A surface Ir atom (bonded to 9 Ir, and to C of the adsorbate; 0.1 Å above the adsorbate-free surface's top heavy atom) beside intact adsorbed RuCp2 on Ir(111) (clean surface) (coverage 0.98 per nm²) was studied in RPBE ΔSCF on r2SCAN+rVV10 geometries (remark: its lab check passed, but had no case like this; partly dissociated, with a bond stretched by over 18%; at best metastable, as a reacted form is lower), where its Ir 4f7/2 binding energy (referenced to the Fermi level, calibrated to one measured line) equals 60.51 eV and its Ir 4f7/2 binding energy shift relative to the substrate peak equals -0.30 eV.